DFT results

- single N atom inserted into amorphous Ir45Ta55, in one cell, at the highest saddle of the easiest endless path, with nearby atoms Ta 1.93, Ir 1.97, Ta 2.16, Ta 2.22 Å away: r²SCAN (remark: a learned potential made the glass) Bader charge on N -1.49 e, approximate partial volume of N 7.0 Å³, max. host atom displacement (Ir moves most) 0.65 Å
- rhombohedral perovskite lanthanum aluminium oxide, nitrogen-strontium pair (N(O)–Sr(La)), charge +2, atom: N with 2 O at 1.46 to 1.52 Å, 1 Al at 1.83 Å, 1 La at 2.40 Å and 1 Sr at 2.64 Å, part of the defect: r²SCAN ground-state partial charge on nitrogen from Bader analysis -0.43 e
- (OH + H)/Ge(100)-(2×1) (one pair per dimer, all OH on one side of the row), N atom (in C6H18N3Sn; bonded to 2 C and Sn; one of 3 alike) of the adsorbed product of the step O-H* + Sn(NMe2)4 → O-Sn(NMe2)3* + HNMe2, surface coverage 0.78 nm⁻²: r2SCAN on r2SCAN+rVV10 geometries (remark: the product may have lower forms) Bader effective charge of nitrogen in the ground state -1.31 e, Q_Bader of N (final state, incl. core-hole charge) -1.19 e, number of electrons gained by the adsorbate on core-hole formation from Bader analysis, which overestimates the charge transfer 0.16, spread of the N 1s initial-state shifts across like atoms (highest minus lowest) 0.43 eV
- clean monoclinic HfO2(-111) surface, N atom (in C2H6N; bonded to 2 C, and to Hf of the surface) of the adsorbed product of the step Ta(NMe2)5 → Ta(NMe2)4* + NMe2*, surface coverage 0.76 nm⁻²: r2SCAN on r2SCAN+rVV10 geometries (remark: the product may have lower forms) Bader effective charge of nitrogen in the ground state -1.29 e, Q_Bader of N (final state, incl. core-hole charge) -1.19 e, number of electrons gained by the adsorbate on core-hole formation from Bader analysis, which overestimates the charge transfer 0.28
- adsorbate-free Ru (0001) facet, N atom (bonded to 2 C and Zr) of intact adsorbed Zr(NEtMe)4, surface coverage 0.63 nm⁻²: r2SCAN on r2SCAN+rVV10 geometries Bader effective charge of nitrogen in the ground state -1.30 e
- NH-terminated TiN(111) (1 ML of NH on the sites of the next N layer), surface N atom (bonded to H and 3 Ti, and to In of the adsorbate; 0.1 Å above the adsorbate-free surface's top heavy atom) beside the adsorbed product of the step N-H* + InMe3 → N-InMe2* + CH4, surface coverage 1.08 nm⁻²: r2SCAN on r2SCAN+rVV10 geometries (remark: an idealized termination; the product may have lower forms) Bader effective charge of nitrogen in the ground state -1.55 e, Q_Bader of N (final state, incl. core-hole charge) -1.36 e
- clean (100) surface of MgO, N atom (bonded to 2 C and Zr) of intact adsorbed Zr(NMe2)4, surface coverage 0.71 nm⁻²: r2SCAN on r2SCAN+rVV10 geometries Bader effective charge of nitrogen in the ground state -1.25 e, Q_Bader of N (final state, incl. core-hole charge) -1.21 e, number of electrons gained by the adsorbate on core-hole formation from Bader analysis, which overestimates the charge transfer 0.15
- ruthenium monoaluminide (Pm-3m, no. 221), nitrogen in an interstitial position (N(i)), structure type: CsCl, supercell size: 108 sites: r²SCAN Bader charge on N -1.69 e, shortest N-Al interatomic distance 1.82 Å, CN(N) 6, Ω_rel 7.2 Å³, minimum eigenvalue of the force-dipole tensor 7.2 eV, intermediate principal value of the double-force tensor 7.2 eV